At the GGA-PBE level, Ga2Te2Se in Cc shows a cell volume per atom of 32 Å³ per atom. At the optB88-vdW level, an ultrathin sheet of PtSSe (remark: doubtful) shows an ionization potential of 6.5 eV. According to GGA-PBEsol, the (010) surface of Pb3Se2Te in P21/m (8.8 Å film) has an ionization potential of 4.8 eV. At the PBE+D3(BJ) level, a sheet of 1T-HfSe2 in P-3m1 (2 layers) shows an electron affinity of 5.0 eV. According to GGA-PBEsol, the (010) surface of CaSn in Cmcm (5.6 Å film) has a N(E) within ~0.2 eV of EF of 0.435 states/eV per atom. At the HSE level, the (0 1 0) facet of P2Te3 in Pnma (3.8 Å slab) shows a computed band gap of 2.0 eV. At the rVV10 level, a neutral S interstitial in Sb6SSe4Te4 in Cm (30-atom cell, from the pure elements) shows a ΔEf of 1.0 eV. According to HSEsol, a sheet of GaAlTe2 (under -0.8% of biaxial strain in its plane) (remark: doubtful) has an ionization potential of 5.9 eV. According to GGA-PBEsol, bismuth substituting for silicon (site 2 of 5) in ordered Ge0.5Si2.5N4 in Pm (1/10 substitution) (remark: doubtful) has a M_tot per cell of 0.499 μ_B and a largest local magnetic moment (spin contribution) of 0.092 μ_B. In the lab, TlI (Cmcm) shows an ionisation energy of 5.6 eV (photoelectric emission). At the rev-vdW-DF2 level, an ultrathin sheet of TlI in Cmcm (3-layer) shows an ionization potential of 5.3 eV. As measured, PbS (Fm-3m) has an ionisation energy of 5 eV (photoemission threshold). According to revPBE, the (001) surface of galena (PbS) in Fm-3m (11.8 Å film) has an ionization potential of 4.3 eV. At the PBE+D3(BJ) level, ordered Sb2Se1.5Te0.5S in Pm shows a compression modulus of 37 GPa. At the GGA-PBEsol level, bismuth substituting for germanium in ordered Ge0.5Si0.5O2 in C222_1 (1/4 substitution) shows a M_tot per cell of 1 μ_B and a largest local magnetic moment (spin contribution) of 0.234 μ_B. At the GGA-PBE level, the (11-20) facet of hexagonal TiB2 (6.0 Å slab) shows a N(E) within ~0.2 eV of EF of 0.453 states/eV per atom. According to MACE-MPA-0 (machine-learned potential), LiAlSe2 in Cm has a cell volume per atom of 24 Å³ per atom. According to PBE+D3, arsenic substituting for germanium (site 3 of 3) in a sheet of GeP (1/18 substitution) has an ionization potential of 4.5 eV. At the GGA-PBE level, BiS2 in C2/m shows a ΔEf of -0.3 eV atom⁻¹. At the LDA+U level, the (010) surface of TiGeO4 in Cmmm (12.9 Å film) shows a computed smallest direct gap of 1.584 eV. According to GGA-PBEsol, Ti2NbVO8 in C222 has a mean bond length at the Nb site for 6-fold coordination of 1.975 Å. According to r²SCAN, phosphorus substituting for sulfur (site 1 of 2) in GeSSe in P3m1 (12.5% P substitution) has a N(E) within ~0.4 eV of EF of 0.231 states/eV per atom. At the LDA level, an ultrathin sheet of 1T-PtSe2 in P-3m1 (2-layer) shows an ionization potential of 5.1 eV. At the SevenNet-l3i5 (machine-learned potential) level, Pd2Ni3 in C2/m (remark: without LO-TO splitting) shows an ω_max(Γ) of 247 cm^-1. According to PW91, SrCaScVO6 in I-4 (remark: doubtful) has a me* of 1.09 m_0. According to r²SCAN, a neutral Al-on-Ga antisite in Nb6AlGa in Pm-3 (32-atom cell, from the pure elements) has a ΔEf of 0.1 eV.